Within r2SCAN+rVV10, ZrO2 in the polar orthorhombic Pca2_1 phase ((001) film at +1% biaxial strain) is found to have an average Z*_Born(Zr) of 5.37 e and an average Z*_Born(O) of -2.69 e.